First-principles data

Calculations on CdMg2O3 (P3m1) with MACE-MPA-0 (machine-learned potential) (remark: without LO-TO splitting) yield a highest-frequency Γ mode without LO–TO splitting of 579 cm-1.
Calculations on NbO4Sr2 (I4/mmm) (-1% uniaxial strain along [110]) with GGA-PBEsol (remark: without LO-TO splitting) yield a highest-frequency Γ mode without LO–TO splitting of 647 cm-1.
Calculations on BaLa2Mg3 (P4/mmm) (-1.5% uniaxial strain along [110]) with GGA-PBEsol (remark: without LO-TO splitting) yield a highest-frequency Γ mode without LO–TO splitting of 208 cm-1.
With HSE06+D3(BJ), we obtain for PtSeTe (P-3m1) (-0.75% uniaxial strain along [1-100]) (remark: without LO-TO splitting) a highest-frequency Γ mode without LO–TO splitting of 227 cm-1.